Computed values

1. amorphous InGaZnO4 of low density (5.24 g/cm³), O atom (bonded to 3 In and 1 Zn at 2.10 to 2.19 Å), defect-free, quenched sample 2: LAK on r2SCAN geometries (remark: such values missed their lab check; a learned potential made the glass) nuclear quadrupole coupling constant C_Q of ¹⁷O 2.06 MHz
2. gas-phase reaction CH3CH(CH3)NCHCHO → CH3CHNCHCHO + CH3: ωB97M(2)//PBE0-D3(BJ) ΔH_298K of reaction 302.8 kJ mol⁻¹
3. interstitial O in amorphous In-Ga-Zn oxide (In:Ga:Zn = 2:3:1), at a site where it rests at charge 0 as a peroxide ion, with O bonded to In at 2.12 Å, In at 2.19 Å, and O bonded to Ga at 2.00 Å, Ga at 2.03 Å: HISS (remark: a learned potential made the glass; not checked against measurements, and a related check on crystals missed; a single hole may be bound too weakly; one site in one model) effective correlation energy U -0.56 eV
4. elementary step CHCHCHCCH* + * → CHCCHCHC* + H* on Ru(10-11): optB88-vdW//rev-vdW-DF2 (remark: the same calculation in rev-vdW-DF2 missed its lab check) forward activation barrier from the adsorbed reactant 0.38 eV
5. Si(100)(2×1)-H, one H atop each dimer atom, etch step (*Ge)2(*GeH)SiH + HCl(g) → (*Ge)(*GeH)SiHCl + *GeH (HCl breaking the Si-Ge back bond; Ge in place of three of the site's Si neighbours), 1.18 nm^2 surface supercell: transition-state theory on rev-vdW-DF2//r2SCAN+rVV10 (remark: r2SCAN+rVV10 missed its lab check on barriers; a lower path may exist; other bonds change too) log10 of the gas-surface reaction rate per open site in s⁻¹ at 1 Torr and 25 °C, gas phase as the initial state -15.1, log10 of the gas-surface reaction rate per open site in s⁻¹ at 1 Torr and 250 °C, gas phase as the initial state -7.4, log10 of the gas-surface reaction rate per open site in s⁻¹ at 1 Torr and 600 °C, gas phase as the initial state -3.2, base-10 logarithm of the forward rate constant in s⁻¹ at 25 °C, with the adsorbed state as the initial state -8.5, base-10 logarithm of the forward rate constant in s⁻¹ at 250 °C, with the adsorbed state as the initial state 0.1
6. baddeleyite (zirconium oxide), Fe substituting for Zr, charge +2, spin 3, about C1 symmetry, nucleus: O with 1 Fe at 1.80 Å and 2 Zr at 2.18 to 2.21 Å, 1.8 Å from the atom with the most spin: r2SCAN on HSE06 geometries (remark: in a test radical the isotropic part was over 25% off the all-electron value) isotropic hyperfine interaction with the oxygen-17 nucleus -6.43 MHz, ¹⁷O axial hyperfine parameter b with A∥ = a + 2b -3.58 MHz
7. tetragonal germanium oxide, N substituting for O adjacent to an O-site vacancy, charge +1, atom: Ge with 4 O at 1.78 to 1.92 Å and 1 N at 1.79 Å, 1.8 Å from the defect: HSE06 ΔSCF on r2SCAN geometries (remark: such values missed their lab check) ΔBE(Ge 2p) vs. defect-free bulk 0.22 eV
8. incoming H atom adsorbed on Ir(111) with 7.8 CH3 per nm² already on the surface, cell cross-section 1.03 nm^2: rev-vdW-DF2 minimum adsorbate–surface H–Ir distance 1.59 Å
9. free-standing brookite TiO2(100) slab with 6 cation layers, reference cell for hkl: 9.2 × 5.4 × 5.1 Å, adsorbate loading per face: 4 H2O per 28 Å²: one-shot HSE06 on r2SCAN+rVV10 orbitals and geometries (remark: not checked against measurements; some molecules are loosely bound and turn easily; sensitive to the arrangement of H; the k-mesh can miss a band edge) mean ionization potential (IP) of the top and bottom surfaces 7.41 eV
10. rutile cell of 16 TiO2 formula units with 2 Ti replaced with Al and 1 O atom removed, (110) film, biaxial strain ε = +2%, minimum-energy configuration among those sampled, Cm space group, ideal rutile coordinates with a ≤ b: r2SCAN+rVV10 (remark: not checked against measurements; the rutile cell can't hold a distortion that may lower it; for one orientation of the dopants; the cell is polar, so this may be a frozen ferroelectric's response; undoped rutile TiO2 comes out much too soft; includes local shifts around the defects) polarization estimated from nominal ionic charges 12.7 μC cm⁻²
11. Si(001)-2×1 surface with a single subsurface Sb atom beneath the reactive site, otherwise clean, reaction H* + H* → H2(g) (recombinative desorption) at the two atoms of one dimer (Si-H and Si-H), periodic surface cell, 2.36 nm²: r2SCAN+rVV10 TS distance between the two H atoms that become bonded 0.98 Å, transition-state interatomic distance of the Si–H bond broken in the reaction, smaller of two values 1.67 Å, transition-state interatomic distance of the Si–H bond broken in the reaction, larger of two values 2.06 Å, lower bound on the magnitude of the imaginary frequency at the transition state 882 cm^-1
12. gas-phase reaction Zr(NMe2)3(NEt2) → Zr(NHEt)(NMe2)3 + C2H4: PBE0-D3(BJ) (remark: not checked against measurements) ΔH_298K for the reaction 95.9 kJ mol⁻¹, molar reaction entropy Δ_rS_m at 298 K and 1 bar 177 J/(mol K)
13. the reaction BBB* → B2* + B* on Si-terminated IrSi(011) (axes b < a < c): rev-vdW-DF2 (remark: the saddle has no imaginary mode on a rigid slab) B–B distance at the transition state (breaking bond) 2.42 Å, net QTAIM charge on the adsorbate in the transition state -0.65 e, ZPE correction to E_a,fwd -0.03 eV
14. bare Cu(111), C atom (bonded to 3 H and N; one of 2 alike) of intact adsorbed Me2NNH2, coverage 1.14 per nm²: PBEsol ΔSCF on r2SCAN+rVV10 geometries (remark: its lab check passed, but had no case like this; the hole is probably overscreened in this small cell) C 1s binding energy (referenced to the Fermi level, calibrated to one measured line) 286.24 eV
15. gaseous ZnF, name: zinc monofluoride: binary-encounter-Bethe (BEB) theory on Hartree-Fock orbitals with an ωB97M-V threshold (remark: not checked against measurements) peak value of the total electron ionisation cross-section Q_ion 3.91 Å², electron energy at the ionization cross section maximum 103 eV
16. beta-trisilicon tetranitride (P63/m, No. 176), Au interstitial, 0 charge state, spin 1/2, near-C3h symmetry: r2SCAN on HSE06 geometries combined contribution of all gold atoms to the net spin magnetisation 0.43 electrons, combined contribution of all nitrogen atoms to the net spin magnetisation 0.51 electrons, combined contribution of all silicon atoms to the net spin magnetisation 0.06 electrons